DFT results

| Crystal | Space group | Functional | Remark | Result |
|---|---|---|---|---|
| PdAuIn intermetallic | I4mm, no. 107 | r2SCAN | - | elastic constant C11 129 GPa; elastic constant C12 130 GPa; elastic constant C13 131 GPa; elastic constant C33 172 GPa; elastic constant C44 37.2 GPa; elastic constant C66 46.0 GPa |
| SrTm2S4 | Pnma | r2SCAN shifted to the HSE06 gap | 4f levels left out | computed absorption onset relative to the band gap 0.84 eV; energy at which direct absorption first reaches 10 per micrometre 4.14 eV; absorption coefficient at 589 nm from direct transitions 0.00 per μm; theoretical maximum power conversion efficiency of a 0.5 μm thick solar cell from direct absorption 1.5 % |
| barium tantalum fluoride BaTaF₇ | P2₁/m, no. 11 | r2SCAN | - | formation enthalpy -3.84 eV atom⁻¹ |
| gold tin phosphide AuSn₅P₄ | I4/mmm, no. 139 | r2SCAN | - | average atomic basin volume of gold from Bader analysis 25.1 Å³; average atomic basin volume of tin from Bader analysis 19.8 Å³; average atomic basin volume of phosphorus from Bader analysis 23.4 Å³ |
| barium indium phosphide Ba₇In₂P₂ | Cmmm, no. 65 | r2SCAN | - | average volume per atom 42.3 Å³/atom |
| lanthanum gold germanide LaAu₄Ge | Cmcm, no. 63 | r2SCAN | - | unscreened intraband plasma energy 4.10 eV; minimum Drude plasma frequency over polarization directions 2.98 eV; ħω of the lowest plasmon 11.97 eV; localized surface plasmon resonance quality factor −ε1/ε2 at 633 nm 0.25; solar absorptance of an opaque sample 38 %; light transmittance τv of a 10 nm layer 28 % |
| strontium rhodium palladium arsenide Sr₂RhPd₃As₄ | P4̄m2, no. 115 | r2SCAN | - | plasma frequency 4.01 eV; vF,rms 4.52 ×10⁵ m/s; ρ·λ 15.5 ×10⁻¹⁶ Ω m²; minimum unscreened plasma frequency 1.63 eV; max. plasma freq. 4.77 eV; ρλ along the most favorable axis 11.0 ×10⁻¹⁶ Ω m² |
| silver plutonium bromide AgPuBr₆ | C2/m, no. 12 | r2SCAN+rVV10 | - | average atomic basin volume of silver from Bader analysis 18.2 Å³; average atomic basin volume of plutonium from Bader analysis 18.9 Å³; average atomic basin volume of bromine from Bader analysis 35.2 Å³ |
| Sr₃Te₂S | P3̄m1, no. 164 | r2SCAN+rVV10 | - | E_hull 37 meV per atom; cohesive energy 4.47 eV atom⁻¹; mass density 4.54 g/cm^3; ΔEf with SOC -2.147 eV atom⁻¹ |
| Ta2Zn3Al | P63/mmc | r2SCAN | - | Fermi-level DOS projected onto Ta 5d orbitals (per eV per Ta atom) 0.81; Fermi-level DOS projected onto Zn 3d orbitals (per eV per Zn atom) 0.021; Fermi-level DOS projected onto Al 3p orbitals (per eV per Al atom) 0.20 |
| cesium protactinium telluride Cs₃PaTe₄ | Cmmm, no. 65 | HSE06 | - | computed band-gap energy 1.50 eV |
| Bi₂Ni₄ZrHf₂Sb₂ | I4̄2m, no. 121 | r2SCAN | - | average volume per atom 20.5 Å³/atom |